Simulation summary

With GGA-PBEsol, we obtain for TaMnRuGa (F-43m) a net moment of 0.22 μB per atom.